{"compound": "pristine Si(001)(2×1)", "system": "band of the antisymmetric Si-H stretch of SiH2 bonded to C and Ge (one mode per cell) at the reacting site after the step SiH3CH3(g) → SiH2CH3* + H* (at neighbouring atoms of two dimers in one row (bare Si and bare Ge)), cell area 2.4 nm²", "method": "r2SCAN+rVV10", "remark": "the product may have lower forms", "harmonic frequency [1/cm]": 2214, "anharmonic frequency (Morse estimate) [1/cm]": 2138, "harmonic frequency with H replaced by D [1/cm]": 1600}
{"compound": "bare ruthenium (0001) substrate", "system": "band of the antisymmetric deformation of CH3 bonded to Ru and Si (the lower in wavenumber of 2 such; 2 modes per cell) at the reacting site before the step Cl* + SiMe3* → SiMe3Cl (earlier: SiMe3Cl dissociates at its bond to Cl), cell area 1.0 nm²", "method": "DFT (PBEsol)", "remark": "not checked against measurements", "surface-normal component of the infrared intensity per cell [km/mol]": 1.0}